Simulation summary

We ran r²SCAN on HfNbC2 (P4/mmm) and found that its Debye temperature Θ_D from the average sound velocity is 651.6 K.